{"formula": "D019 Ti3Sn", "sg": "P63/mmc", "case": "(10-11) surface, 6.9 Å film", "xc": "r²SCAN", "DOS within ~0.2 eV of EF [states/eV per atom]": 1.319}
{"formula": "MgSrBa2(110) surface", "sg": "#123", "case": "9.2 Å thick layer", "xc": "r2SCAN+SOC", "remark": "doubtful", "DOS within ~0.2 eV of EF [states/eV per atom]": 1.443}